Computed values

Formula & Method & Remark & Cahill-Pohl minimum thermal conductivity at 300 K [W/(m K)] & Cahill-Pohl minimum thermal conductivity at high temperature [W/(m K)] & Longitudinal speed of sound [km/s] & Transverse speed of sound [km/s] \\
\hline
amorphous Ge22S78 & r2SCAN+rVV10 & a learned potential made the glass; its conductivities tend to be high & 0.29 & 0.30 & 2.36 & 1.29 \\
amorphous Zn50Ge30In20 oxide & r2SCAN+rVV10 & a learned potential made the glass & 0.89 & 0.98 & 4.84 & 2.44 \\
amorphous hafnium lanthanum strontium aluminum oxide (Hf$_{0.31}$La$_{0.24}$Sr$_{0.24}$Al$_{0.21}$O$_{1.535}$) & r2SCAN+rVV10 & a learned potential made the glass & 0.76 & 0.82 & 4.41 & 2.25 \\
amorphous Si32Ge29Se39 & r2SCAN+rVV10 & a learned potential made the glass; its conductivities tend to be high & 0.52 & 0.54 & 3.84 & 2.22 \\
amorphous IGTO (Sn:Ga:In = 53:25:22) & r2SCAN+rVV10 & a learned potential made the glass & 0.97 & 1.1 & 5.34 & 2.68 \\
amorphous Se-Sb-S (34 at.% Sb and 29 at.% S, balance Se) & r2SCAN+rVV10 & a learned potential made the glass; its conductivities tend to be high & 0.30 & 0.31 & 2.45 & 1.34 \\
amorphous Ge43As9Te25Se23 & r2SCAN+rVV10 & a learned potential made the glass; its conductivities tend to be high & 0.33 & 0.33 & 2.65 & 1.47 \\
amorphous silicon germanium boron oxide (Si$_{0.62}$Ge$_{0.24}$B$_{0.14}$O$_{1.93}$) & r2SCAN+rVV10 & a learned potential made the glass & 0.90 & 1.0 & 5.09 & 2.94 \\
amorphous HfSiON (26.8 at.% Hf, 11 at.% Si, 35.5 at.% O and 26.7 at.% N) & r2SCAN+rVV10 & a learned potential made the glass & 0.98 & 1.1 & 5.21 & 2.75 \\
glassy Si0.61Al0.15Mg0.13Zr0.11O0.806N0.659 & r2SCAN+rVV10 & a learned potential made the glass & 1.3 & 1.7 & 7.57 & 4.26 \\
amorphous Si$_{3}$Te$_{5}$S$_{2}$ & r2SCAN+rVV10 & a learned potential made the glass; its conductivities tend to be high & 0.24 & 0.24 & 2.17 & 1.17 \\
amorphous Te-Sb-Ge (33 at.% Sb and 14 at.% Ge, balance Te) & r2SCAN+rVV10 & a learned potential made the glass; its conductivities tend to be high & 0.25 & 0.25 & 2.29 & 1.24 \\